| formula | space group | method | result |
|---|---|---|---|
| Zn3CrN4 | Pmn21 | HSE06 | theoretical Eg^dir 2.67 eV; crystallographic density Dx 5.56 g/cc; energy above the lowest-energy combination of other phases 182 meV per atom |
| Ra2Pa2O7 | #74 | HSE06 | theoretical Eg^dir 5.09 eV |